Computed values

HSE06 + spin-orbit coupling predicts that the interface of Al0.75Ga0.25Sb with InAs, coherently strained to (110)-oriented GaSb has an electron barrier from the first layer into the second of -1.42 eV, a hole barrier from the first layer into the second of 0.333 eV, a computed first layer's gap of 1.34 eV and a computed second layer's gap of 0.253 eV.

HSE06 + spin-orbit coupling gives the interface of Si0.4375Ge0.5625 with Si0.875Sn0.125, coherently strained to (001)-oriented Si0.5Ge0.5 an electron barrier from the first layer into the second of -0.220 eV, a hole barrier from the first layer into the second of 0.0975 eV, a computed first layer's gap of 0.966 eV and a computed second layer's gap of 0.844 eV.

HSE06 + spin-orbit coupling gives the interface of Si0.5625Ge0.4375 with Ge, coherently strained to (001)-oriented Si an electron barrier from the first layer into the second of 0.245 eV, a hole barrier from the first layer into the second of -0.606 eV, a computed first layer's gap of 0.816 eV and a computed second layer's gap of 0.455 eV.

HSE06 + spin-orbit coupling gives In0.0625Ga0.9375As0.125Sb0.875/In0.125Al0.4375Ga0.4375Sb on GaSb(001) an electron barrier from the first layer into the second of 0.559 eV, a hole barrier from the first layer into the second of 0.117 eV, a computed first layer's gap of 0.403 eV and a computed second layer's gap of 1.08 eV.

HSE06 + spin-orbit coupling predicts that the interface of Zn0.75Cd0.25S0.5Te0.5 with Hg0.5Zn0.5S0.3125Se0.6875, coherently strained to (110)-oriented InP has an electron barrier from the first layer into the second of -1.06 eV, a hole barrier from the first layer into the second of 0.180 eV, a computed first layer's gap of 1.81 eV and a computed second layer's gap of 0.935 eV.

HSE06 + spin-orbit coupling gives the interface of In0.75Al0.25As0.75P0.25 with In0.5625Ga0.4375As, coherently strained to (001)-oriented In0.6875Ga0.3125As an electron barrier from the first layer into the second of -0.320 eV, a hole barrier from the first layer into the second of -0.253 eV, a computed first layer's gap of 1.07 eV and a computed second layer's gap of 0.499 eV.

HSE06 + spin-orbit coupling predicts that In0.125Ga0.875As/GaAs0.625Sb0.375 on In0.125Ga0.875As(001) has an electron barrier from the first layer into the second of 0.248 eV, a hole barrier from the first layer into the second of -0.466 eV, a computed first layer's gap of 1.05 eV and a computed second layer's gap of 0.833 eV.

HSE06 + spin-orbit coupling predicts that the interface of In0.125Al0.875P with GaAs, coherently strained to (001)-oriented GaAs has an electron barrier from the first layer into the second of 0.202 eV, a hole barrier from the first layer into the second of -0.847 eV, a computed first layer's gap of 1.95 eV and a computed second layer's gap of 1.30 eV.

HSE06 + spin-orbit coupling gives the interface of Mg0.1875Zn0.8125O with ZnO, coherently strained to (10−10)-oriented GaN an electron barrier from the first layer into the second of -0.233 eV, a computed first layer's gap of 2.85 eV and a computed second layer's gap of 2.47 eV.

HSE06 + spin-orbit coupling predicts that the interface of ZnS0.1875Se0.8125 with ZnS0.6875Se0.25Te0.0625, coherently strained to (001)-oriented Zn0.25Mg0.75S has an electron barrier from the first layer into the second of 0.0742 eV, a hole barrier from the first layer into the second of 0.0438 eV, a computed first layer's gap of 2.46 eV and a computed second layer's gap of 2.58 eV.

a dielectric-dependent hybrid + spin-orbit coupling gives the interface of LaLuO3 with Ba0.5Sr0.5Hf0.25Ti0.75O3, coherently strained to (001)-oriented YLuO3 (remark: this method failed a lab check: barrier for electrons) an electron barrier from the first layer into the second of -3.34 eV.

HSE06 + spin-orbit coupling gives InP/In0.25Al0.75As0.9375P0.0625 on InP(001) an electron barrier from the first layer into the second of 0.475 eV, a hole barrier from the first layer into the second of -0.124 eV, a computed first layer's gap of 1.38 eV and a computed second layer's gap of 1.73 eV.

HSE06 + spin-orbit coupling predicts that In0.25Ga0.75P/In0.0625Al0.9375As on In0.125Al0.875As(001) has an electron barrier from the first layer into the second of 0.0179 eV, a hole barrier from the first layer into the second of 0.189 eV, a computed first layer's gap of 1.73 eV and a computed second layer's gap of 1.93 eV.

a dielectric-dependent hybrid + spin-orbit coupling predicts that the interface of SrSn0.75Ti0.25O3 with SrZr0.25Ti0.75O3, coherently strained to (001)-oriented KNbO3 (remark: this method failed a lab check: barrier for electrons) has an electron barrier from the first layer into the second of -0.994 eV.

HSE06 + spin-orbit coupling predicts that Ge/Si0.03125Ge0.96875 on Si0.03Ge0.97(001) has an electron barrier from the first layer into the second of -0.00243 eV, a hole barrier from the first layer into the second of 0.0303 eV, a computed first layer's gap of 0.715 eV and a computed second layer's gap of 0.742 eV.

a dielectric-dependent hybrid + spin-orbit coupling gives the interface of BaSnO3 with LaSc0.25Y0.75O3, coherently strained to (001)-oriented BaSnO3 (remark: this method failed a lab check: barrier for electrons) an electron barrier from the first layer into the second of 4.10 eV.